DFT results

With DFT-r2SCAN, we obtain for a substitutional Sn impurity at the Al site (site 3 of 3) in Al₃GaIn₄N₈ [P3m1] (1/9 substitution) a unit cell dimension a of 3.346 Å, a c lattice constant of 21.99 Å, an average distance from the impurity site to the 4 nearest atoms of 2.132 Å and a relative variation of the volume per atom of 1.844 %. With AM05, we obtain for Cs₂GeBr₃Cl₂I [Cm] a hole effective mass (harmonic mean over directions) of 0.905 mₑ.